Q: What does DFT (r2SCAN) give for Mg3Pd2Cu [P4/mmm]?
A: The ⟨V_Bader⟩(Mg) is 5.6 Å³, the ⟨V_Bader⟩(Pd) is 26.3 Å³ and the ⟨V_Bader⟩(Cu) is 23.8 Å³.

Task: estimate the DFT (r2SCAN) result for Ta5Nb [Cmmm].
Answer: ⟨V_Bader⟩(Ta) 18.3 Å³ and ⟨V_Bader⟩(Nb) 16.8 Å³

Task: estimate the DFT (r2SCAN) result for Y2Cu3Zn4 [Fmmm, #69].
Answer: ⟨V_Bader⟩(Y) 15.6 Å³, ⟨V_Bader⟩(Cu) 15.3 Å³ and ⟨V_Bader⟩(Zn) 17.9 Å³

Task: estimate the r2SCAN+rVV10 result for Ba3Te2 [R-3m, #166].
Answer: ⟨V_Bader⟩(Ba) 43.7 Å³ and ⟨V_Bader⟩(Te) 56.6 Å³

Task: estimate the r2SCAN+U+rVV10 result for FrCoCl3 [P63/mmc, #194].
Answer: ⟨V_Bader⟩(Fr) 39.9 Å³, ⟨V_Bader⟩(Co) 10.4 Å³ and ⟨V_Bader⟩(Cl) 28.7 Å³

Q: What does r2SCAN+U+rVV10 give for Ba2NiBr6 [P21/c]?
A: The ⟨V_Bader⟩(Ba) is 26.8 Å³, the ⟨V_Bader⟩(Ni) is 11.3 Å³ and the ⟨V_Bader⟩(Br) is 35.4 Å³.

Task: estimate the r2SCAN+U result for NaLiUI6 [P-31c, #163].
Answer: ⟨V_Bader⟩(Na) 10.8 Å³, ⟨V_Bader⟩(Li) 4.3 Å³, ⟨V_Bader⟩(U) 22.0 Å³ and ⟨V_Bader⟩(I) 53.2 Å³

Task: estimate the DFT (r2SCAN) result for Sr3Zn3Ga [C2/m, #12].
Answer: ⟨V_Bader⟩(Sr) 22.9 Å³, ⟨V_Bader⟩(Zn) 32.5 Å³ and ⟨V_Bader⟩(Ga) 28.9 Å³

Task: estimate the DFT (r2SCAN) result for Sr6Ge5N2 [Pmmn, #59].
Answer: ⟨V_Bader⟩(Sr) 20.7 Å³, ⟨V_Bader⟩(Ge) 33.1 Å³ and ⟨V_Bader⟩(N) 20.0 Å³

Task: estimate the DFT (r2SCAN) result for Ag3(PO4)2 [P21/c].
Answer: ⟨V_Bader⟩(Ag) 16.3 Å³, ⟨V_Bader⟩(P) 2.9 Å³ and ⟨V_Bader⟩(O) 14.3 Å³

Task: estimate the DFT (r2SCAN) result for La3Ru2Ga3 [C2/m, #12].
Answer: ⟨V_Bader⟩(La) 23.5 Å³, ⟨V_Bader⟩(Ru) 21.4 Å³ and ⟨V_Bader⟩(Ga) 24.7 Å³

Q: What does DFT (r2SCAN) give for SrPd7Sn2P2 [C2/m, #12]?
A: The ⟨V_Bader⟩(Sr) is 19.1 Å³, the ⟨V_Bader⟩(Pd) is 19.6 Å³, the ⟨V_Bader⟩(Sn) is 19.6 Å³ and the ⟨V_Bader⟩(P) is 15.8 Å³.